Calculated properties

Crystal  Symmetry  experiment  Theory  Result
KZn4SbAs2  P4/mmm  -  r2SCAN meta-GGA  D_calc 5.12 g/cm^3; energy of cohesion 2.19 eV per atom
spinel manganese(II) chromite  -  density = 4.951 g/cm³ (spinel, X-ray density)  r²SCAN+rVV10  D_calc 5.01 g/cm^3; energy above the lowest-energy combination of other phases -42 meV atom⁻¹; energy of cohesion 5.59 eV per atom
Tl2Cd2Te3  C2/m  -  r2SCAN meta-GGA  D_calc 6.68 g/cm^3; energy above the lowest-energy combination of other phases 45 meV atom⁻¹; energy of cohesion 2.30 eV per atom
VMo2C2  Cmc2_1  -  r2SCAN meta-GGA  D_calc 7.96 g/cm^3; energy above the lowest-energy combination of other phases 18 meV atom⁻¹; energy of cohesion 6.54 eV per atom; total density of states (TDOS) at E_F 0.48 per eV per atom
SrPdH3  Pm-3m  -  r2SCAN meta-GGA  D_calc 5.85 g/cm^3; energy above the lowest-energy combination of other phases -64 meV atom⁻¹; energy of cohesion 3.16 eV per atom; total density of states (TDOS) at E_F 0.13 per eV per atom
LuIrZnGe  F-43m  -  r2SCAN meta-GGA  D_calc 12.57 g/cm^3; energy above the lowest-energy combination of other phases 423 meV atom⁻¹; energy of cohesion 4.56 eV per atom; total density of states (TDOS) at E_F 0.35 per eV per atom
Ba2MnTcO6  R-3m  -  r²SCAN+U  D_calc 6.52 g/cm^3; energy above the lowest-energy combination of other phases 40 meV atom⁻¹
AgFeF4  Cmcm  -  r²SCAN+U  D_calc 4.83 g/cm^3